1. (001)-oriented polar orthorhombic ZrO2 (space group Pca2_1) between short-circuited (110)-oriented molybdenum electrodes, 8 cation planes thick, bcc Mo strained to fit the film, abrupt single-domain model, polarization counted from cubic fluorite, with 1/2 O removed and 1/2 N added for each outermost cation at its top interface, polarized toward the top interface, at the interface that the polarization points toward: r²SCAN+rVV10 (remark: not checked against measurements; the film reconstructed here) surface density of contacts between the film's N and the electrode's Mo 11.3 per nm², shortest N(film)–Mo(electrode) distance 2.07 Å, average N(film)–Mo(electrode) contact distance 2.17 Å, surface density of contacts between the film's O and the electrode's Mo 7.5 per nm², shortest O(film)–Mo(electrode) distance 2.14 Å, average O(film)–Mo(electrode) contact distance 2.18 Å
2. a shorted capacitor of wurtzite Al0.67Sc0.33N (0001) between Mo(110) electrodes, 8 cation planes thick, ordered alloy with zigzag chains of the rarer cation, bcc Mo strained to fit the film, single domain, with In in place of all the outermost cations at its top interface, polarized toward the top interface, at the interface that the polarization points away from: r²SCAN+rVV10 (remark: not checked against measurements; an interface reacted) surface density of contacts between the film's N and the electrode's Mo 19.3 per nm², shortest N(film)–Mo(electrode) distance 2.07 Å, average N(film)–Mo(electrode) contact distance 2.33 Å, surface density of contacts between the film's Al and the electrode's Mo 13.3 per nm², shortest Al(film)–Mo(electrode) distance 2.67 Å, average Al(film)–Mo(electrode) contact distance 2.92 Å